{"compound": "Ba2AgAuBi2", "space_group": "P-6m2, hexagonal", "method": "r2SCAN", "minimum optical phonon frequency ω_min at the Γ point (imaginary modes negative) [cm⁻¹]": 37.43}
{"compound": "BaCaZr2O6", "space_group": "Imm2, orthorhombic", "system": "+3% shear strain between [001] and [010]", "method": "PBEsol", "mean nearest-neighbor separation [Å]": 2.167, "shortest Zr–X distance (X in the first shell) [Å]": 2.066, "longest Zr bond length in the first coordination shell [Å]": 2.138}